Computed values

According to HSE06, vanadium (V, which isn't a vacancy) on Si's site next to interstitial H in 4H-SiC (P63mc) (4H polytype, charge -2, spin 1, on the quasi-cubic site of Si, about Cs symmetry) has a net spin on all the C atoms of 0.02 electrons, a net spin on all the H atoms of 0.06 electrons, a net spin on all the Si atoms of 0.10 electrons and a net spin on all the V atoms of 1.82 electrons. According to HSE06, Se on C's site in C (Fd-3m) (charge +1, spin 1/2, about Cs symmetry) has a net spin on all the C atoms of 0.74 electrons and a net spin on all the Se atoms of 0.26 electrons. According to DD-PBE0 on HSE06 geometries, O-site C complexed with Zr-site Nb in monoclinic zirconium dioxide (P2$_{1}$/c) (q = 0, S = 1/2, 4-fold coordinated O site with a mean Zr–O distance of 2.21 Å, approximate C1 symmetry) (remark: this charge is never the stable one) has a net spin on all the C atoms of 0.69 electrons, a net spin on all the Nb atoms of -0.01 electrons, a net spin on all the O atoms of 0.21 electrons and a net spin on all the Zr atoms of 0.11 electrons. According to PBEsol on HSE06 geometries, O-site C complexed with the O vacancy in beta-gallium(III) oxide (C2/m) (net charge -1, spin state S = 1/2, lattice sites: O (3 × Ga, d$_{avg}$ = 1.91 Å) and O (4 × Ga, d$_{avg}$ = 2.01 Å), symmetry ~Cs) (remark: this charge is never the stable one) has a net spin on all the C atoms of 0.05 electrons, a net spin on all the Ga atoms of 0.58 electrons and a net spin on all the O atoms of 0.37 electrons.